Calculated properties

crystal, case, functional, remark, result
Si(111) with 100% of its topmost atoms present as Si–H (one H each), "band of the rock of CH3 bonded to C (mixed with the C-C stretch of CH3 bonded to C; rock of CH3 bonded to N; the lower in wavenumber of 2 such; 3 modes per cell) at the reacting site after the step Si-H* + Hf(NEtMe)4 → Si-Hf(NEtMe)3* + HNEtMe, cell covering 1.2 square nanometres", r2SCAN+rVV10, the product may have lower forms, ω_harm (intensity-weighted mean) 894 1/cm; harmonic wavenumber ν̃ of the deuterated analogue (D instead of H) 739 1/cm
OH-terminated amorphous SiO2 (4.1 OH nm⁻²), "band of the Si-O stretch of O bonded to Hf and Si (the lower in wavenumber of 2 such; one mode per cell) at the reacting site after the step O-H* + O-Hf(C5H5)(NMe2)2* → (O)2Hf(C5H5)(NMe2)* + HNMe2 (earlier: HfCp(NMe2)3 binds at O-H and loses NMe2 as HNMe2), cell covering 1.5 square nanometres", rev-vdW-DF2, "such values missed their lab check in r2SCAN+rVV10; one small patch, and a learned potential made the glass; the product may have lower forms", harmonic normal-mode frequency 895 1/cm
bare α-Al2O3(0001), "band of the C-H stretch of CH3 bonded to Si (one mode per cell) at the reacting site after the step SiMe3(NMe2) → SiMe3* + NMe2*, 1.4 nm² cell", rev-vdW-DF2, such values missed their lab check in r2SCAN+rVV10; the product may have lower forms, harmonic normal-mode frequency 3019 1/cm
β-Si3N4(0001) with 6.0 NH2 and 6.0 NH per nm², "band of the Si-N stretch of NH2 bonded to Mo and Si (mixed with the motion of the slab's own bonds; one mode per cell) at the reacting site after the step Mo(CO)6 → Mo(CO)5* + CO, 1.5 nm² cell", GGA-PBEsol, such values missed their lab check in r2SCAN+rVV10; the product may have lower forms, harmonic normal-mode frequency 773 1/cm
hydroxylated m-HfO2(-111) with 2.3 terminal and 2.3 bridging OH groups per nm², "band of the O-H stretch of OH bonded to Hf (one mode per cell) at the reacting site after the step (O)2HfCl2* + H2O → (O)2HfCl(OH)* + HCl (earlier: HfCl4 binds at O-H and loses Cl as HCl, then the grafted group loses Cl as HCl to another O-H), cell covering 1.3 square nanometres", r2SCAN+rVV10, such values missed their lab check in r2SCAN+rVV10; the product may have lower forms, harmonic normal-mode frequency 3809 1/cm; band position with Morse anharmonic correction 3623 1/cm; harmonic wavenumber ν̃ of the deuterated analogue (D instead of H) 2772 1/cm
otherwise H-covered Ge(110), "band of the bend of GeH bonded to three Ge (4 modes per cell) at the reacting site after the step SiH3CH3(g) → SiH2CH3* + H* (at two bonded surface atoms (bare Ge and bare Ge)), 1.4 nm² cell", rev-vdW-DF2, the product may have lower forms, ω_harm (intensity-weighted mean) 550 1/cm